2H-tungsten(IV) selenide in P6$_{3}$/mmc, nitrogen substituting for selenium (N$_{\mathrm{Se}}$), 2H polytype, at the measured lattice, charge -1, C3v symmetry / RPBE / mean distance from N to 3 W neighbours (for the defect's N): 2.030 Å